Fr$_3$Cu$_3$Ta$_2$S$_8$ (C2) by r2SCAN+rVV10 -> calculated bandgap 2.31 eV